First-principles data

r2SCAN run on amorphous In-Zn oxide (In:Zn = 1:2), Zn atom (bonded to 4 O; 3.83 Å from the defect) at interstitial H (charge -1; as H on metal; nearest metals Zn at 1.8 Å, In at 1.9 Å, In at 2.3 Å, Zn at 2.8 Å and Zn at 3.2 Å) (remark: such values missed their lab check; a learned potential made the glass; usually not the lowest form at this charge; includes a lasting rearrangement of the glass; the sign means little, as η is near 1) finished: nuclear quadrupole coupling constant C_Q of ⁶⁷Zn = -9.8 MHz, asymmetry parameter η of the electric field gradient tensor = 0.92
HSE06 on r2SCAN geometries run on amorphous Ga-Zn oxide (Ga:Zn = 1:5), Zn atom (bonded to 3 O and 1 H; to 4 O without the defect; 1.85 Å from the defect) at an O vacancy holding one H (charge +1; as H on metal; the missing O was bonded to 4 Zn; nearest metals Zn at 1.8 Å, Zn at 1.9 Å, Zn at 2.6 Å, Zn at 2.7 Å and Zn at 3.1 Å) (remark: such values missed their lab check; a learned potential made the glass) finished: nuclear quadrupole coupling constant C_Q of ⁶⁷Zn = -21.6 MHz
r2SCAN run on amorphous gallium-zinc oxide (1:2 Ga:Zn), Zn atom (bonded to 4 O; 3.49 Å from the defect) at an O vacancy (charge 0; the missing O was bonded to 1 Ga and 3 Zn; nearest metals Zn at 1.6 Å, Zn at 1.7 Å, Ga at 1.8 Å, Zn at 2.3 Å and Zn at 3.5 Å) (remark: such values missed their lab check; a learned potential made the glass) finished: nuclear quadrupole coupling constant C_Q of ⁶⁷Zn = -21.8 MHz, asymmetry parameter η of the electric field gradient tensor = 0.73
HSE06 on r2SCAN geometries run on InGaZnO4 in a low-density amorphous state at 5.53 g/cm³, Zn atom (bonded to 4 O; 3.98 Å from the defect) (the higher in coupling of 2 such) at an O vacancy holding one H (charge -1; as H on metal; the missing O was bonded to 1 Ga and 2 Zn; nearest metals Zn at 1.2 Å, Zn at 1.8 Å, Ga at 1.9 Å, Zn at 3.3 Å and Ga at 3.8 Å) (remark: such values missed their lab check; a learned potential made the glass; it may ionize in a larger cell; metals trap two of the electrons, and in HSE06 such forms are almost never as stable as charge +1) finished: nuclear quadrupole coupling constant C_Q of ⁶⁷Zn = 26.6 MHz